First-principles data

Within PBEsol, In$_2$CaGe$_2$ (P-3m1) is found to have a lowest optical phonon at the zone centre (negative if imaginary) of 57.90 cm⁻¹, a resistivity from phonons at 300 K (in the basal plane) of 32.64 μΩ cm, a resistivity from phonons at 300 K (along c) of 71.94 μΩ cm, an electron-phonon coupling constant λ of 0.231 and an electrons' mean free path at 300 K of 14.44 nm.